DFT-r2SCAN gives a Ga dangling-bond site backed by three N and substituted with Si, near the interface of SiO2 on the polar orientations of Al0.25Ga0.75N (cation-polar (0001) Al0.25Ga0.75N/SiO2 interface #1, site 0.5 Å into Al0.25Ga0.75N) (remark: one site in one model; a nearby site is lower; a lower state of another sort isn't counted; the same calculation in HSE06 missed its lab check) a +2/+1 CTL relative to the Al0.25Ga0.75N VBM of 1.36 eV.